Simulation summary

Mg2Li9GeO3 [P-3m1, trigonal] by DFT-PBEsol -> electronic DOS in a window of about ±0.4 eV centered on the Fermi energy 0.160 states/eV per atom
chalcopyrite silver aluminum diselenide by DFT-HSE06 -> photon energy at which the absorption coefficient reaches 10 μm⁻¹ 3.854 eV, power reflection coefficient at 589 nm 18.46 %, index of refraction at 589 nm 2.507, 589 nm extinction coefficient 0.001, index of refraction at 193 nm 2.406, 193 nm extinction coefficient 1.628 [observed: refractive index = 2.47 (chalcopyrite)]
CuPdTa4 [P4/mmm, tetragonal] by DFT-PBEsol (remark: without LO-TO splitting) -> top zone-centre optical mode 213 cm-1
Co3Ir3Mo2 [Pm, monoclinic] by DFT-r2SCAN -> electronic DOS in a window of about ±0.2 eV centered on the Fermi energy 0.470 states/eV per atom, spin polarization ratio near the Fermi energy 15.91 %, largest atomic spin magnetic moment 1.433 Bohr magnetons
LiCs2NF6 [Fm-3m, cubic], at p = 9 GPa by DFT (LDA) -> directional harmonic mean hole mass ⟨1/mh*⟩⁻¹ 3.937 mₑ
CoIr4Ta3 [P4/mmm, tetragonal] by MACE-MPA-0 (machine-learned potential) -> mean atomic volume 15.4 Å^3/atom
wurtzite zinc monoxide [P6_3mc, hexagonal] by DFT (LDA) -> theoretical band gap 0.79 eV [observed: band gap = 3.37 eV (wurtzite, bulk)]
HgSrBaP2 [Cmc2_1, orthorhombic] by DFT-r2SCAN -> volumetric mass density 5.658 g/cm³, nearest-neighbor distance averaged over all atoms 2.858 Å, cell length a 4.422 Å, unit-cell parameter b 17.26 Å, unit-cell edge length c 7.496 Å, avg. NN distance at the Hg site (4 neighbors) 2.737 Å